We ran DFT-HSE06 on Ag at the Zn position complexed with N at the O position (AgZn–NO) in wurtzite ZnO [P63mc] (0 charge state, S = 1, near-C1 symmetry) (remark: the ground state is unsure) and found that its sum of Ag atomic spin populations is 0.44 electrons, its sum of N atomic spin populations is 1.04 electrons, its sum of O atomic spin populations is 0.41 electrons and its sum of Zn atomic spin populations is 0.12 electrons.